Mo2C (Pbcn), dissolved Ti, rich limits set by the pure elements or spontaneous vacancies, ignoring other compounds / RPBE on r2SCAN geometries (remark: not checked against measurements) / equilibrium activation energy of diffusion as an interstitial, from its most stable site (Mo-rich): 6.46 eV / equilibrium activation energy of diffusion as an interstitial, from its most stable site (C-rich): 6.74 eV
perovskite BaZrO3 with 1 Sc for Zr and 1 Ta for Zr in 8 formula units, lowest arrangement found, stress-free, space group P4/mmm / r2SCAN+rVV10 (remark: not checked against measurements; its symmetry isn't settled) / mean bond length of Sc: 2.117 Å / shortest bond of Sc: 2.088 Å / effective coordination number of Sc: 5.9 / largest displacement of Sc from its ideal site: 0.00 Å / largest displacement of O from its ideal site: 0.11 Å
elementary step HCO* + * → CH* + O* on Ni2Al3(10-11) with Al termination / optB88-vdW//rev-vdW-DF2 (remark: not checked against measurements) / reaction energy (each species adsorbed separately): -2.03 eV
In-Ga-O in the amorphous phase (In:Ga at. ratio 2:1), O atom (bonded to 3 In and 1 Ga; 2.85 Å from the defect) at an O vacancy holding two H (charge +2; as one H on metal and a hydroxyl; the missing O was bonded to 1 In and 2 Ga; nearest metals Ga at 1.8 Å, Ga at 2.0 Å, In at 2.6 Å, In at 3.3 Å and In at 3.3 Å) / DFT-r2SCAN (remark: such values missed their lab check; a learned potential made the glass; includes a lasting rearrangement of the glass) / quadrupole coupling C_Q of ¹⁷O: 2.19 MHz / field-gradient asymmetry η: 0.39
aqueous conversion of [Sr(C2O4)(OH)(H2O)5]⁻ (distorted dodecahedral, singlet, ligand bound by 2 carboxyl O) to [Sr(C2O4)(OH)(H2O)4]⁻ (capped trigonal prismatic, singlet, ligand bound by 2 carboxyl O), balanced by liquid water; ligand, in any protonation state: oxalate / LC-ωPBE-D3(BJ)/SMD//B3LYP-D4 with no outer waters (remark: not checked against measurements) / standard Gibbs energy change at 25 °C: -2.4 kJ/mol
4H-SiC, tantalum at the silicon position, 4H polytype, charge -1, spin 1, on the quasi-cubic site of Si, about C3v symmetry, nucleus: C with 3 Si at 1.86 Å and 1 Ta at 2.21 Å, 2.21 Å from the atom with the most spin / DFT-HSE06 / isotropic ¹³C hyperfine coupling a: -13.2 MHz / axial ¹³C hyperfine coupling b (A∥ = a + 2b): -0.14 MHz / net spin on the atom (in its Voronoi cell): 0.046 electrons / net s spin on the atom (in its PAW sphere): -0.004 electrons / net p spin on the atom (in its PAW sphere): -0.012 electrons
wurtzite ZnO (P63mc), P on O's site, net spin 0 μB at charge +7 and 1 μB at charge +6 / DD-r2SCAN (remark: it has rearranged away from the named sites; the same atoms are lower as another defect; an unsure charge correction) / transition level above valence band (+7/+6): 0.86 eV / transition level below conduction band (+7/+6): 2.49 eV
aqueous-phase scission of the silicon–oxygen bond in SiF3-OSi(OH)3 (a molecular model for SiO2) by the OH⁻ ion, +1 explicit H2O, [etchant] = 1 M, associative route / ωB97M-V/SMD//B3LYP-D4 (remark: this method missed its lab check; the change with temperature is unreliable; with so few waters the barrier may be far off) / Gibbs energy barrier at 80 °C (largest rise from the reactants or any minimum reached first): 89.8 kJ/mol / log10 of the Eyring rate per bond in s⁻¹ (80 °C, 1 mol/L of etchant): -0.4